First-principles data

a bilayer of PtSSe (Se-Pt-S from the bottom) on HfS2 in AbC AbC stacking, sites lettered from the bottom, anions in capitals, strained to a common lattice | rev-vdW-DF2 (remark: not checked against measurements; sensitive to the choice of valence shells) | interlayer spacing between the facing atomic planes: 2.960 Å
amorphous In-Ga oxide (In:Ga = 1:1), O atom (bonded to 2 In and 2 Ga; 3.94 Å from the defect) at interstitial H (charge +1; as a hydroxyl; nearest metals Ga at 2.5 Å, In at 2.6 Å, Ga at 2.6 Å, Ga at 2.7 Å and In at 2.8 Å) | LAK on r²SCAN geometries (remark: such values missed their lab check; a learned potential made the glass; includes a lasting rearrangement of the glass) | quadrupole coupling C_Q of ¹⁷O: -2.99 MHz